Computed values

- GaAg (space group Pnma): r²SCAN imaginary part of the dielectric constant due to interband transitions at 3 eV 12, imaginary part of the dielectric constant due to interband transitions at 5 eV 3.2
- MnTi3Sn2P6O24 (space group R3): r²SCAN+U E_form -2.61 eV/atom
- C3H5N2NaO4S (space group P21/c): HSE06 computed energy gap 6.27 eV
- Mg2Pd8Te (space group Immm): r²SCAN DOS at the Fermi level (SOC included) 0.33 per eV per atom
- Sr2Ni15Cu2 (space group R-3m): r²SCAN E_form 0.03 eV/atom
- C28H22Cl4N2Pt (space group P-1): r²SCAN+rVV10 minimum H–C interatomic distance 1.08 Å, minimum N–C interatomic distance 1.15 Å, shortest C–C bond length 1.39 Å, minimum N–Pt interatomic distance 1.95 Å, minimum Pt–Cl interatomic distance 2.33 Å
- ScPdAgZn (space group F-43m): r²SCAN plasma frequency ωp 6.05 eV, rms Fermi velocity ⟨v_F²⟩^(1/2) 6.82 ×10⁵ m/s, ρ0λ product 9.42 ×10⁻¹⁶ Ω m²
- HfHCl3 (space group Ima2): r²SCAN+rVV10 me* 1.90 m0
- alpha-HC(NH2)2SnI3 (space group Amm2): r²SCAN shifted to the HSE06 gap computed absorption threshold measured from the band-gap energy 0.15 eV, absorption threshold for vertical transitions at α = 10 μm⁻¹ 1.94 eV, α at 589 nm (direct transitions only) 15 per μm, ideal solar conversion efficiency of a 0.5 micron thick PV cell without phonon-assisted absorption 28.6 %
- UAcCs2S4 (space group P2/m): r²SCAN+rVV10 minimum U–S interatomic distance 2.86 Å, minimum Ac–S interatomic distance 2.98 Å, minimum Cs–S interatomic distance 3.48 Å
- Sn4Co2Sc3 (space group C2/m), 119Sn Mössbauer spectrum: r²SCAN ⟨δ⟩ relative to CaSnO3 or SnO2 1.81 mm/s
- Sn2Ta3Ti3 (space group R32): r²SCAN unsigned on-site spin magnetic moment (Ti, w/ SOC) 0.38 μB, total spin magnetization with SOC 1.99 μB per formula unit